Computed values

Formula; Symmetry; Case; Functional; Remark; Segregation energy (on the tighter site in the fault plane, negative if bound) [eV]
Ru; P63/mmc; Ga on Ru's site at the coherent twin boundary on (10-12); RPBE on r2SCAN geometries; "not checked against measurements; the reference site may not be converged"; -0.496